DFT results

At the DFT (PBEsol) level, Ca2PdNiAs4 [Pm] shows a volume of 19.4 Å³/atom.
According to r2SCAN+rVV10, RhPt2Cu2Ni3 [C2/m] has a volume of 12.3 Å³/atom.